Calculated properties

ordered Ga0.5Al1.5BN3 in P31m, #157 was studied in PBEsol, where its calculated Eg (direct) equals 3.851 eV.

Within r2SCAN+rVV10, ordered Si1.5Ge1.5N4 in Cc, #9 (+1.8% [001]/[010] shear strain) is found to have a calculated Eg (direct) of 4.143 eV.